DFT results

Task: estimate the r2SCAN+rVV10 result for K2Sr(CO3)2 in R-3m.
Answer: magnetic moment 0.0 μB/atom

Q: What does r2SCAN meta-GGA give for Zr4Si3Sb5 in P-4m2?
A: The magnetic moment is 0.0 μB/atom.

Q: What does r2SCAN+rVV10 give for KCuSe in P6_3/mmc?
A: The magnetic moment is 0.0 μB/atom.

Q: What does r2SCAN meta-GGA give for LaZr4N5 in I4/m?
A: The magnetic moment is 0.0 μB/atom.

Task: estimate the r2SCAN meta-GGA result for Zr3Co in P-3m1 (remark: the magnetic order is undecided).
Answer: magnetic moment 0.0 μB/atom

Task: estimate the HSE06 hybrid DFT result for Ba(N3)Cl in P2_1/m.
Answer: magnetic moment 0.0 μB/atom

Q: What does r2SCAN meta-GGA give for Ca7PdSn16O32 in Cm (remark: the magnetic order is undecided)?
A: The magnetic moment is 0.0 μB/atom.

Task: estimate the HSEsol result for Cu16Zn7CrSn8S32 in C2 (remark: the magnetic order is undecided).
Answer: magnetic moment 0.1 μB/atom

Q: What does r2SCAN meta-GGA give for Ba5SnIr4O18 in P1 (remark: the magnetic order is undecided)?
A: The magnetic moment is 0.1 μB/atom.

Q: What does r2SCAN meta-GGA give for MgZr30Sn18Si5 in R-3m?
A: The magnetic moment is 0.0 μB/atom.

Task: estimate the r2SCAN meta-GGA result for BaSrInNbO6 in F-43m.
Answer: magnetic moment 0.0 μB/atom

Task: estimate the r2SCAN meta-GGA result for Pd4Cu5Sb in P-1.
Answer: magnetic moment 0.0 μB/atom

Task: estimate the r2SCAN+rVV10 result for carbon in Immm.
Answer: magnetic moment 0.0 μB/atom

Task: estimate the r2SCAN+rVV10 result for Cu2Al2TeSe3 in C2.
Answer: magnetic moment 0.0 μB/atom

Q: What does r2SCAN+rVV10 give for Cu5Sn2Te7 in C2?
A: The magnetic moment is 0.0 μB/atom.

Task: estimate the r2SCAN+rVV10 result for Ca2Pt2In in C2/c.
Answer: magnetic moment 0.0 μB/atom

Task: estimate the r2SCAN meta-GGA result for benitoite-type KCaP3O9.
Answer: magnetic moment 0.0 μB/atom

Task: estimate the r2SCAN+rVV10 result for wurtzite GaN in P63mc.
Answer: magnetic moment 0.0 μB/atom

Task: estimate the r2SCAN+rVV10 result for HfBeBi in Cmcm.
Answer: magnetic moment 0.0 μB/atom

Q: What does r2SCANh give for Be8Cd8Ge16BiP31 in P1?
A: The magnetic moment is 0.0 μB/atom.

Task: estimate the r2SCAN+rVV10 result for ZnAlAsTe in R3m.
Answer: magnetic moment 0.0 μB/atom

Q: What does rev-vdW-DF2 give for YInTe3 in Cmc21?
A: The magnetic moment is 0.0 μB/atom.

Task: estimate the r2SCAN meta-GGA result for Hg4Se3S in P-4m2.
Answer: magnetic moment 0.0 μB/atom

Q: What does r2SCAN+rVV10 give for Cu2CdSnSeS3 in Cm?
A: The magnetic moment is 0.0 μB/atom.

Task: estimate the r2SCAN meta-GGA result for HfZr3O in R-3.
Answer: magnetic moment 0.0 μB/atom

Q: What does HSE06 hybrid DFT give for ErCuW2O8 in P-1 (remark: 4f moments left out)?
A: The magnetic moment is 0.0 μB/atom.

Task: estimate the r2SCAN+rVV10 result for Co2SnAs in P21/c (remark: the magnetic order is undecided).
Answer: magnetic moment 0.0 μB/atom

Q: What does HSE06 hybrid DFT give for BaYCuTe3 in Cmcm?
A: The magnetic moment is 0.0 μB/atom.

Q: What does r2SCAN+rVV10 give for ilmenite-type magnesium metagermanate in R-3?
A: The magnetic moment is 0.0 μB/atom.

Task: estimate the r2SCAN meta-GGA result for CuBeGaTe3 in Cm.
Answer: magnetic moment 0.0 μB/atom

Task: estimate the r2SCAN meta-GGA result for CsBi2CuS4 in Cmc2_1.
Answer: magnetic moment 0.0 μB/atom

Task: estimate the r2SCAN meta-GGA result for Li5In4 in P-3m1.
Answer: magnetic moment 0.0 μB/atom